Calculated properties

At the DFT-LDA level, CaMgIn in P4/nmm (at 2 GPa) shows an average volume per atom of 25.1 Å³ per atom.